Simulation summary

We ran PET-MAD-S 1.6+D3(BJ) (machine-learned potential) on ZnMoN2 (space group P63/mmc) and found that its elastic constant C$_{44}$ is 80.07 GPa, its ν$_{VRH}$ is 0.295, its polycrystalline longitudinal sound velocity is 7.575 km s⁻¹, its v$_t$ (polycrystal) is 4.085 km s⁻¹ and its Θ$_D$ (elastic) is 638.4 K.
We ran HSE06 on ordered In$_{0.4}$Ga$_{0.2}$Al$_{0.4}$N (space group I$\bar{4}$m2) and found that its theoretical direct band gap is 2.165 eV.
When CdSn$_4$S$_5$ (space group I4) is calculated with HSE06 (remark: doubtful: it includes the strain energy of another functional's geometry), the ΔE$_f$ is -0.37 eV/atom.
When SrPbSn$_2$O$_6$ (space group R3) (+0.8% [0001] uniaxial strain) is calculated with SevenNet-0 (machine-learned potential), the elastic strain energy is 0.196 meV atom⁻¹ and the uniaxial stress (+ tensile, − compressive) is 0.501 GPa.
When Tl$_2$PBi (space group I$\bar{4}$2d) is calculated with PBEsol, the lowest zone-center optical phonon frequency (negative if imaginary) is 11.35 cm^-1.
When AgInSiSe4 (space group I-4) is calculated with r2SCAN, the effective mass of electrons is 0.20 m_0.
When Zr2Ta3Nb3O12 (space group P1) is calculated with r2SCAN+D3(BJ)-ATM, the orientationally averaged effective hole mass (harmonic average) is 2.600 m_0.
We ran HSE06 on TiIrRhPt (space group Pmmm) (-3% [100] uniaxial strain) and found that its lowest zone-center optical phonon frequency (negative if imaginary) is 121.3 cm^-1.
When AgCuPS$_4$ (space group I$\bar{4}$) ((001)-plane biaxial strain: -3%) is calculated with r2SCAN+rVV10, the density of states N(E) averaged over approximately E$_F$ ± 0.2 eV is 0.803 states/eV per atom, the elastic strain energy is 3.946 meV atom⁻¹ and the average in-plane normal stress (+ tensile, − compressive) is -0.788 GPa.
We ran r2SCAN on CaCo2O6 (space group P-31m) (+1.5% uniaxial strain along [11-20]) (remark: doubtful: the cells may differ in a second way, such as a distortion that only some of them made, so their differences needn't come from the stated change) and found that its density of states N(E) averaged over approximately E$_F$ ± 0.2 eV is 0.483 states/eV per atom and its elastic strain energy is 0.379 meV atom⁻¹.
When Pt$_3$TeS$_5$ (space group Cm) (+3% strain along [010], no Poisson relaxation) is calculated with r2SCAN, the theoretical E$_g$ is 0.00 eV.
We ran rVV10 on In$_2$Te$_5$ (space group C2/m) (remark: without LO-TO splitting) and found that its highest optical phonon frequency at Γ is 183 cm^-1.
We ran PBEsol on Al7N4Sb3 (space group R3m) (remark: without LO-TO splitting) and found that its highest optical phonon frequency at Γ is 764 cm^-1.
When Ti$_6$SeO$_5$ (space group P$\bar{6}$2m) ((10$\bar{1}$0)-plane biaxial strain: +2%) is calculated with r2SCAN (remark: without LO-TO splitting), the highest optical phonon frequency at Γ is 458 cm^-1.
We ran r2SCAN on Ba$_2$SH$_2$ (space group P$\bar{3}$m1) (at 4.5 gigapascals) (remark: without LO-TO splitting) and found that its highest optical phonon frequency at Γ is 838 cm^-1.
When BaMgPH (space group P3m1) is calculated with PET-OMat-S (machine-learned potential), the ΔE$_f$ is -0.79 eV/atom.
When TiNi$_4$ (space group I4/m) is calculated with r2SCAN, the ΔE$_f$ is -0.26 eV/atom.
We ran r2SCAN on ordered Ta$_{0.5}$Nb$_{0.5}$Mo$_3$ (space group P4/mmm) and found that its theoretical E$_g$ is 0.00 eV.
When BeZnTe$_2$ (space group P$\bar{4}$m2) (+1.5% strain along [001], no Poisson relaxation) is calculated with PET-OMAD-S (machine-learned potential), the elastic strain energy is 1.415 meV atom⁻¹ and the uniaxial stress (+ tensile, − compressive) is 1.195 GPa.
We ran PBEsol on AlCoF₆ (space group R-3, no. 148) and found that its v$_t$ (polycrystal) is 3.558 km s⁻¹ and its Θ$_D$ (elastic) is 509.2 K.
When TiZrO4 (space group Pmc21) is calculated with MACE-MPA-0+D3(BJ) (machine-learned potential), the atomic volume is 18.4 Å^3/atom.
We ran PBEsol on ordered EuCuSi$_{0.5}$Ge$_{0.5}$ (space group P$\bar{6}$m2) (constrained to the Ca$_2$Cu$_2$SiGe lattice) and found that its density of states N(E) averaged over approximately E$_F$ ± 0.2 eV is 2.065 states/eV per atom, its spin polarization around the Fermi energy is 70.43 % and its maximum spin magnetic moment on a single atom is 6.583 μ_B.
We ran r2SCAN+rVV10 on ordered AuTlI$_{1.5}$Br$_{2.5}$ (space group P1) ((001)-plane biaxial strain: +1.5%) and found that its elastic strain energy is 1.009 meV atom⁻¹ and its average in-plane normal stress (+ tensile, − compressive) is 0.303 GPa.
We ran HSE06+BSE on double perovskite NaLa$_2$TaO$_6$ (+2.25% [010]/[100] shear strain) (remark: doubtful) and found that its binding energy of the first direct exciton is 0.991 eV, its energy of the first bright exciton is 5.081 eV and its refractive index at 589 nm including excitonic effects is 2.121.